rhombohedral GaGe<sub>3</sub>Te (space group R-3m) by r2SCAN+D4 → cell volume per atom 25.7 A^3/atom
cubic Ti<sub>3</sub>AuO (space group Pm-3m) by DFT (r2SCAN) → cell volume per atom 14.0 A^3/atom
monoclinic PbSi<sub>5</sub>O<sub>12</sub> (space group C2/m) by DFT (r2SCAN) → cell volume per atom 8.8 A^3/atom
trigonal Pt<sub>2</sub>Al<sub>2</sub>Ge (space group P-3m1) by DFT (r2SCAN) → cell volume per atom 16.5 A^3/atom